DFT results

Crystal; System; Functional; Remark; Result
5-coordinated surface site of GaF3 (01-12); "ligand transfer F* + AlCl(CH3)2 → Cl* + AlF(CH3)2, which hands Cl to a top Ga atom (originally bonded to 5 F; already with 2 Cl in place of as many F), lateral cell area of 2.01 nm²"; r2SCAN+rVV10; -; ZPE correction to the adsorption energy before reaction 0.07 eV
clean GaAs(111)A-2×2; "reaction Zn(C2H5)2(g) → ZnC2H5* + C2H5* (dissociative adsorption; ZnC2H5 goes to the As atom and C2H5 to the Ga atom) at two bonded surface atoms (bare Ga and bare As), 1.66 nm² cell"; r2SCAN+rVV10; -; "ZPE correction to the adsorption energy of the unreacted adsorbed state 0.00 eV; zero-point energy correction to the reaction energy from the separated reactants to the product 0.03 eV"
bare, siloxane-bridged (0001) surface of α-quartz SiO2; reaction NH3 → NH2* + H* (dissociative adsorption), periodic cell with a 1.44 nm² cross section; r2SCAN+rVV10; -; ZPE correction to the pre-reaction adsorption energy 0.12 eV
clean (001) face of ZrO2 in the monoclinic phase; "etch step *ZrBr + HBr(g) → *ZrBr-Br + H (on 1 O), where Br is shared with Zr (HBr splitting its H-Br bond; once the site has reacted with 1 HBr), periodic slab with a lateral area of 1.07 nm²"; r2SCAN+rVV10; the surface is metastable, as it has a lower form; "zero-point energy correction to the adsorption energy prior to reaction 0.04 eV; ZPE correction to the reaction energy (separated reactants → product) 0.15 eV"